| crystal | symmetry | functional | calculated band gap [eV] |
|---|---|---|---|
| ordered In0.6Ga0.4P0.6As0.4 | Imm2, No. 44 | PBE0 | 2.01 |
| Ga2AlAs3 | Imm2, No. 44 | HSE06@PBE | 1.71 |